Computed values

Formula; Symmetry; Functional; Result
SmAuSn; P6_3mc; DFT-r2SCAN; "phonon cut-off frequency ν_max 166 1/cm; phonon band center 103 1/cm; θD (from mean phonon frequency) 197 K; largest phonon band gap 0 1/cm; energy of zero-point lattice vibrations 19.1 meV atom⁻¹; heat capacity per unit mass at constant volume and 298 K 0.157 J/g·K"
YTOS; I4/mmm; DFT-r2SCAN; "phonon cut-off frequency ν_max 1027 1/cm; maximum ωLO(Γ) 1027 1/cm; phonon band center 318 1/cm; θD (from mean phonon frequency) 610 K; largest phonon band gap 51 1/cm; energy of zero-point lattice vibrations 59.1 meV atom⁻¹"